formula  space group  case  functional  formation energy [eV per atom]
InPt<sub>2</sub>Sr<sub>2</sub>H<sub>2</sub>  C2/c  nonmagnetic calculation  r²SCAN  -0.67
Cu<sub>2</sub>Mn<sub>4</sub>YGe<sub>2</sub>  I4/mmm  -  r2SCAN+rVV10  -0.33